First-principles data

crystal & space group & theory & remark & result \\
\hline
ordered InP0.2Sb0.8 & No. 82 & AM05 & - & average volume per atom 32.8 Å³ per atom \\
WC-type zirconium monosulfide & - & r2SCAN meta-GGA & without LO-TO splitting & highest phonon wavenumber at q = 0 (without LO–TO splitting) 322 cm^-1 \\